With rev-vdW-DF2, we obtain for substitutional Pd at a site 2.2 Å below the Ta(110) surface a h_Pd above the clean-surface top atomic plane of -2.32 Å, a displacement Δr of Pd from its nominal lattice site of 0.08 Å, a shortest Pd–Ta distance of 2.81 Å, an AIM atomic charge q_Pd of -1.12 e and a maximum relaxation distance of any host atom of 0.04 Å.